DFT results

Task: estimate the MGGAC result for a Si-on-N substitution (SiN) (site 2 of 4) in AlB2N2P (P3m1) (with 6.25% silicon).
Answer: electronic density of states near the Fermi level (within about 0.4 eV) 0.077 states/eV per atom